{"compound": "TiN(100) (clean surface)", "system": "reaction Hthd → thd* + H* (by O-H scission, with the H going to the surface's N; Hthd = 2,2,6,6-tetramethyl-3,5-heptanedione (enol)), supercell area of 1.78 nm²", "method": "r2SCAN+rVV10", "remark": "a structure isn't fully relaxed", "Bader charge of the reacting Ti atom at the transition state [e]": 1.95, "Bader charge of the reacting N atom at the transition state [e]": -1.78, "Bader charge of the reacting H atom at the transition state [e]": 0.58}